Simulation summary

trigonal SrMg2N2 in P-3m1, -1.5% axial strain in the [1-100] direction by DFT-LDA -> computed smallest direct gap 1.799 eV
L12 TaCo3 in Pm-3m by PET-MAD-S 1.6 (machine-learned potential) (remark: without LO-TO splitting) -> top optical phonon 262 cm-1
rhombohedral HfSi3CGe3 in R3m by GFN1-xTB (tight binding) -> elastic constant C33 142.4 GPa, elastic constant C44 23.13 GPa, Poisson's ratio (Hill average) 0.326, longitudinal speed of sound in a polycrystal 5.059 km/s, transverse speed of sound in a polycrystal 2.571 km/s, elastic Debye temperature 310.7 K
trigonal MgZn2SeTe2 in P3m1, under uniaxial strain of +3.6% in the [0001] direction, other dimensions fixed by hybrid DFT (HSE06) -> computed band gap 1.38 eV